DFT results

crystal; space group; experiment; method; result
HfZr₅; #47; -; r2SCAN meta-GGA; "density ρ 7.68 g cm⁻³; formation energy ΔE_cp relative to the most competing phases 0 meV per atom; energy of cohesion 5.82 eV atom⁻¹; electronic density of states at the Fermi level N(E_F) 0.75 per eV per atom"
Co₃F₈; #65; -; r2SCAN meta-GGA; "density ρ 4.16 g cm⁻³; formation energy ΔE_cp relative to the most competing phases 15 meV per atom; energy of cohesion 4.09 eV atom⁻¹; electronic density of states at the Fermi level N(E_F) 0.76 per eV per atom"
Tl2AuNbO4; P4/mmm; -; r²SCAN+rVV10; "density ρ 9.86 g cm⁻³; formation energy ΔE_cp relative to the most competing phases 51 meV per atom; energy of cohesion 4.96 eV atom⁻¹"
uranyl oxide; #221; density = 6.7 g/cm³ (δ, cubic); r2SCAN meta-GGA; "density ρ 6.69 g cm⁻³; formation energy ΔE_cp relative to the most competing phases 15 meV per atom; energy of cohesion 6.72 eV atom⁻¹"
gamma-vanadium dihydride; -; density = 4.51 g/cm³, cohesive energy = 3.42 eV per atom; DFT (PBE); "density ρ 4.72 g cm⁻³; energy of cohesion 3.52 eV atom⁻¹; electronic density of states at the Fermi level N(E_F) 0.46 per eV per atom"
sodium niobium oxide; #10; NaNbO3 (orthorhombic, Pbcm): density = 4.55 g/cm³; DFT (PBE); "density ρ 4.12 g cm⁻³; formation energy ΔE_cp relative to the most competing phases 81 meV per atom; energy of cohesion 5.92 eV atom⁻¹"
strontium metasilicate; #221; SrSiO3 (hexagonal SrSiO3): density = 3.65 g/cm³ (single crystal); r2SCAN meta-GGA; "density ρ 5.55 g cm⁻³; formation energy ΔE_cp relative to the most competing phases 278 meV per atom; energy of cohesion 5.99 eV atom⁻¹"
(SCl₂F)(AsF₆); #4; -; r²SCAN+D4; "density ρ 2.84 g cm⁻³; formation energy ΔE_cp relative to the most competing phases 18 meV per atom"
La₂YbScO₆; #14; -; r2SCAN meta-GGA; "density ρ 7.00 g cm⁻³; formation energy ΔE_cp relative to the most competing phases 8 meV per atom; energy of cohesion 6.79 eV atom⁻¹"
ScAl(OH)6; P21; -; r²SCAN+rVV10; "density ρ 2.73 g cm⁻³; formation energy ΔE_cp relative to the most competing phases 17 meV per atom; energy of cohesion 4.79 eV atom⁻¹"
BaMg₃Se₄; #194; -; DFT (PBE); "density ρ 4.51 g cm⁻³; formation energy ΔE_cp relative to the most competing phases 97 meV per atom; energy of cohesion 3.48 eV atom⁻¹"
V2Si3O11; R3m; -; r²SCAN+U; "density ρ 2.04 g cm⁻³; formation energy ΔE_cp relative to the most competing phases 80 meV per atom"
lithium fluorosulfate; #148; -; r²SCAN+rVV10; "density ρ 2.54 g cm⁻³; energy of cohesion 4.29 eV atom⁻¹"
CsAuF4; I4/mcm; -; r2SCAN meta-GGA; "density ρ 5.20 g cm⁻³; formation energy ΔE_cp relative to the most competing phases 13 meV per atom; energy of cohesion 3.22 eV atom⁻¹"
Ba₃HgCd₅P₆; #157; -; r²SCAN+rVV10; "density ρ 5.94 g cm⁻³; formation energy ΔE_cp relative to the most competing phases 19 meV per atom; energy of cohesion 3.07 eV atom⁻¹"
AgAuIn₂Te₄; #55; -; r²SCAN+rVV10; "density ρ 6.93 g cm⁻³; formation energy ΔE_cp relative to the most competing phases 31 meV per atom; energy of cohesion 3.06 eV atom⁻¹"
NaLiS; #129; -; r2SCAN meta-GGA; "density ρ 1.97 g cm⁻³; formation energy ΔE_cp relative to the most competing phases -10 meV per atom; energy of cohesion 3.27 eV atom⁻¹"
Mg₇Ag₁₃; #10; -; r2SCAN meta-GGA; "density ρ 7.31 g cm⁻³; formation energy ΔE_cp relative to the most competing phases 36 meV per atom; energy of cohesion 2.59 eV atom⁻¹; electronic density of states at the Fermi level N(E_F) 0.28 per eV per atom"
La₃Bi; #221; -; DFT (PBE); "density ρ 7.93 g cm⁻³; formation energy ΔE_cp relative to the most competing phases 45 meV per atom; energy of cohesion 4.33 eV atom⁻¹; electronic density of states at the Fermi level N(E_F) 1.34 per eV per atom"
Y₃Pt₅Al₆; #12; -; r2SCAN meta-GGA; "density ρ 9.27 g cm⁻³; formation energy ΔE_cp relative to the most competing phases 39 meV per atom; energy of cohesion 5.61 eV atom⁻¹; electronic density of states at the Fermi level N(E_F) 0.51 per eV per atom"
potassium metagallate; #64; KGaO2 (Pbca): density = 3.78 g/cm³; r2SCAN meta-GGA; "density ρ 3.60 g cm⁻³; formation energy ΔE_cp relative to the most competing phases 49 meV per atom; energy of cohesion 4.34 eV atom⁻¹"
ThOTe; P4/nmm; density = 9.72 g/cm³ (PbFCl type, X-ray density, X-ray diffraction); r2SCAN meta-GGA; "density ρ 8.52 g cm⁻³; formation energy ΔE_cp relative to the most competing phases -92 meV per atom; energy of cohesion 6.58 eV atom⁻¹"
K₃Cu₃MnF₁₂; #2; -; r2SCAN meta-GGA; "density ρ 3.78 g cm⁻³; formation energy ΔE_cp relative to the most competing phases 22 meV per atom; energy of cohesion 3.95 eV atom⁻¹"
MgMnN2; Fd-3m; -; r2SCAN meta-GGA; "density ρ 4.93 g cm⁻³; formation energy ΔE_cp relative to the most competing phases -165 meV per atom; energy of cohesion 4.48 eV atom⁻¹"
mercuric molybdate; #15; -; r²SCAN+rVV10; "density ρ 7.44 g cm⁻³; formation energy ΔE_cp relative to the most competing phases -68 meV per atom; energy of cohesion 4.64 eV atom⁻¹"
RbFeBr₃; #139; -; r2SCAN meta-GGA; "density ρ 3.14 g cm⁻³; energy of cohesion 3.09 eV atom⁻¹"
HfZrNi; #132; -; DFT (PBE); "density ρ 9.97 g cm⁻³; formation energy ΔE_cp relative to the most competing phases 4 meV per atom; energy of cohesion 6.12 eV atom⁻¹; electronic density of states at the Fermi level N(E_F) 1.03 per eV per atom"
AgScTi₂Te₆; #162; -; r2SCAN meta-GGA; "density ρ 6.05 g cm⁻³; formation energy ΔE_cp relative to the most competing phases 24 meV per atom; energy of cohesion 3.83 eV atom⁻¹; electronic density of states at the Fermi level N(E_F) 0.25 per eV per atom"
Pb2VF6; Fm-3m; -; r2SCAN meta-GGA; "density ρ 7.65 g cm⁻³; energy of cohesion 4.30 eV atom⁻¹; electronic density of states at the Fermi level N(E_F) 0.494 per eV per atom"
MgMnAu2; Fm-3m; -; r2SCAN meta-GGA; "density ρ 11.60 g cm⁻³; energy of cohesion 3.40 eV atom⁻¹; electronic density of states at the Fermi level N(E_F) 0.354 per eV per atom"
HfFe₆Ga₆; #71; -; r2SCAN meta-GGA; "density ρ 8.60 g cm⁻³; formation energy ΔE_cp relative to the most competing phases -35 meV per atom; energy of cohesion 4.20 eV atom⁻¹; electronic density of states at the Fermi level N(E_F) 0.37 per eV per atom"
UIrSi; #62; -; DFT (PBEsol); "density ρ 15.47 g cm⁻³; electronic density of states at the Fermi level N(E_F) 1.23 per eV per atom"